Computed values

| compound | space group | system | functional | calculated bandgap [eV] | expt. |
|---|---|---|---|---|---|
| Sc3NiC4 | Immm | (100) surface, 5.1 Å film | HSE06 hybrid DFT | 0.00 | bulk Sc3NiC4 (Immm): band gap 0 eV (a metal, no gap) |
| Mo2C | - | (11-20) film, about 10 Å thick, with Cr for the outermost Mo | r2SCAN meta-GGA | 0.00 | - |
| TiTaMo2 | Cmcm | (001) surface, 9.0 Å film | DFT-LDA | 0.00 | - |
| BaPt4Si4 | - | (100) film, about 13 Å thick (on the ordered crystal's own axes), with Ir for the outermost Pt | GGA-PBEsol | 0.00 | - |
| (100) BaCo2Ge2 surface | No. 139 | film 9.9 angstroms in thickness | GGA-PBEsol | 0.00 | - |
| V2Ga | - | (110) thin film, t ≈ 11 Å, outermost Ga atoms replaced with Sn | DFT-LDA | 0.00 | - |
| (100) Sc2Cu2Sn surface | No. 127 | film 7.1 angstroms in thickness | N12 | 0.00 | - |
| (100) Fe2NiGa surface | No. 139 | film 5.2 angstroms in thickness | DFT-LDA | 0.00 | - |
| (11-20) MgScIr2Ga2 surface | No. 164 | film 6.5 angstroms in thickness | HSE12 | 0.00 | - |
| CsIBr2 | No. 166 | - | HSE06 hybrid DFT | 3.07 | - |
| Ba2GeO2Te2 | P21/m | - | HSE06 hybrid DFT | 1.50 | - |
| chalcopyrite CuGaSe2 | I-42d | - | HSE06 hybrid DFT | 1.42 | band gap 1.69 eV (single crystal) |
| Pt2Ag | P-3m1 | (10-10) surface, 11.9 Å film | HISS | 0.00 | - |
| Cu5GaAl2 | No. 139 | - | N12 | 0.00 | - |
| (110) ScHfN2 surface | No. 123 | film 11.2 angstroms in thickness | OFR2 | 0.00 | - |
| (110) Ta8Nb surface | No. 139 | film 13.9 angstroms in thickness | r2SCAN meta-GGA | 0.00 | - |
| BaMgAu2 | - | (11-20) thin film, thickness ≈ 14 Å, indices referred to the ordered cell, Ag substituted for the outermost Au | GGA-PBEsol | 0.00 | - |
| ScCu2Al | No. 225 | - | HSE06 hybrid DFT | 0.00 | - |
| (001) YBiO4 surface | No. 13 | film 5.4 angstroms in thickness | r²SCAN+D3(BJ) | 1.94 | - |
| (100) SrCd2Ge2 surface | No. 139 | film 6.7 angstroms in thickness | HSE06 hybrid DFT | 0.00 | - |
| AuSnAs | C2 | (100) surface, 13.3 Å film | HISS | 0.00 | - |
| CrMoCN | P3m1 | - | HSE06 hybrid DFT | 0.00 | - |
| Sn2Ge2SeSTe2 | No. 6 | - | vdW-DF-C09 | 0.42 | - |
| SrPdAs | No. 63 | - | HSE06 hybrid DFT | 0.00 | - |